DFT results

K6GaBAs4 (C2) by PBEsol -> m_e* 0.33 mₑ
CuBS₂ (P2₁, monoclinic), +1.5% strain applied along the [001] axis by v2-sregTM (remark: doubtful) -> m_e* 1.08 mₑ
Na₄MgSi₂Se₆ (C2, monoclinic) by HSE06 (remark: doubtful) -> m_e* 0.45 mₑ
Sr3MoO6 (P21/c), +2% biaxial strain in the (100) plane, other dimensions held by r2SCAN -> m_e* 1.08 mₑ
Pb₃CdSSe₃ (Imm2, orthorhombic), -1% strain applied along the [100] axis by r2SCAN+rVV10 (remark: doubtful) -> m_e* 0.43 mₑ
Li₇BiO₆ (R3, rhombohedral) by PBEsol -> m_e* 0.73 mₑ
Rb₄RuO₄ (C2/m, monoclinic) by r2SCAN (remark: doubtful) -> m_e* 4.11 mₑ
C2H6N10O2 (P-1), +1% biaxial strain in the (001) plane by r2SCAN+D3(BJ) (remark: doubtful) -> m_e* 4.92 mₑ
C₄H₁₀Br₂CuN₁₀ (P-1, triclinic), P = 8 GPa by HSE06+D3(BJ) (remark: doubtful) -> m_e* 5.41 mₑ
Mg₂CdZnS₄ (P3m1, trigonal), (0001) biaxial strain, ε_∥ = +2.4%, ε_⊥ = 0 by PBEsol -> m_e* 0.20 mₑ
K₂AcBiSe₄ (P2/m, monoclinic) by PBEsol (remark: doubtful) -> m_e* 0.29 mₑ
AgHf₂N₃ (P-3m1, trigonal) by r2SCAN -> m_e* 0.56 mₑ
GaVO4 (Pnc2), on the lattice of GaNbO4 by r2SCAN (remark: doubtful) -> m_e* 1.92 mₑ
Mg₃ZnSeS₂Te (Fmm2, orthorhombic) by PBEsol -> m_e* 0.19 mₑ
HIrS2 (Pmn21) by r2SCAN+rVV10 (remark: doubtful) -> m_e* 0.24 mₑ
BaPdS2 (Cmcm), -2% biaxial strain in the (001) plane by LDA (remark: doubtful) -> m_e* 0.57 mₑ
Lu₂ScAgO₆ (P-1, triclinic) by r2SCAN -> m_e* 1.45 mₑ
C8H8ClNO6 (P-1) by HSE06+D3 -> m_e* 2.89 mₑ
C₄H₅N₃O₂ (P1, triclinic), -1% strain applied along the [010] axis by rVV10 (remark: doubtful) -> m_e* 2.48 mₑ
PbGe₂SeTe₂ (I4/mmm, tetragonal) by r2SCAN -> m_e* 0.07 mₑ
CsRbI₂O₆ (Pm, monoclinic) by LMBJ -> m_e* 0.65 mₑ
delta-VPO₅ by PBEsol+U -> m_e* 2.89 mₑ
wolframite-type ScTaO₄, under uniaxial strain of +2.4% in the [010] direction, other dimensions fixed by r2SCAN (remark: doubtful) -> m_e* 1.60 mₑ
BiPTe₂S₄ (P1, triclinic) by LDA -> m_e* 1.50 mₑ